Within ωB97M-V//r2SCAN+rVV10, a neutral Ge atom on Si's site in H-covered Si(001)-2×1 (2.36 nm² cell) (remark: r2SCAN+rVV10 missed its lab check) is found to have a segregation energy to the 6th atomic layer from the 9th (negative = energetically favored) of 0.00 eV.